First-principles data

formula	space group	functional	shear modulus [GPa]	Young's modulus [GPa]
BCoW	Pnma, no. 62	r2SCAN	215	536
MgTiN2	I41/amd	r2SCAN	173	415